Simulation summary

Compound	System	Theory	Boron–iodine distance for the bond that the reaction forms [angstrom]	MBO of the B–I bond that forms in the reaction
an intermediate of the gas-phase ligand exchange HfHI3 + BH3 → HfH2I2 + BH2I	singlet, with both the old and the new bonds	ωB97X-D3(BJ)	2.30	0.75